BaPb2Br3I3 [#174] by HSE06 (remark: doubtful: the cell and its end members may not have kept one structure) → BaBrI–PbBrI mixing energy (P-62m endmembers as reference) 9.031 meV atom⁻¹